## Cu$_{2}$PbNaBr$_{6}$ (space group C2/c)
r2SCAN+U+rVV10 results
nearest-neighbour bond length d(Cu–Br): 2.38 angstrom
nearest-neighbour bond length d(Na–Br): 2.90 angstrom
nearest-neighbour bond length d(Pb–Br): 2.94 angstrom

## Fr2MgF4 (space group I4/mmm)
r²SCAN results
nearest-neighbour bond length d(Mg–F): 1.96 angstrom
nearest-neighbour bond length d(Fr–F): 3.01 angstrom